First-principles data

When an O atom (in C4H11OSi; bonded to C and Si; accepting 2 H bonds from O) of the adsorbed product of the step O-H* + SiMe3(OEt) → O-SiMe2(OEt)* + CH4 on SiO2(101) (α-cristobalite, single SiOH: 4.9 nm⁻²) (coverage 0.61 per nm²) is calculated with r2SCAN on r2SCAN+rVV10 geometries (remark: the product may have lower forms), the Bader charge of O (ground state) is -1.38 e, the Bader charge of O (with the core hole, counting its charge) is -0.80 e and the adsorbate's gain of Bader electrons with the core hole (which overstates the charge transfer) is 0.12.